We ran PBE on Li₂SO [P6₃mc, No. 186] (remark: doubtful: it includes the strain energy of another functional's geometry) and found that its formation enthalpy is -1.1 eV per atom.
We ran AM05 on SiGe [Pmc2₁, No. 26] and found that its modulus of rigidity (Hill average) is 56.31 GPa and its isotropic Young's modulus in the Voigt–Reuss–Hill (VRH) scheme is 136.9 GPa.
We ran PET-OMat-S (machine-learned potential) on CoIr₂Si₆ [I4/mmm, No. 139] and found that its lowest zone-center optical phonon frequency (negative if imaginary) is 84.74 1/cm.
When Co₂AuNiAs₂ [P-62m, No. 189] is calculated with r²SCAN (remark: doubtful: the average over energy may be far from the value at the Fermi level itself, and can even change the other way), the density of electronic states g(E) within roughly 0.4 eV on either side of the Fermi level is 0.791 states/eV per atom.